Simulation summary

Crystal; Space group; Method; Electron effective mass m* [m0]
SnIn2MgN4; No. 121; DFT (r2SCAN); 0.09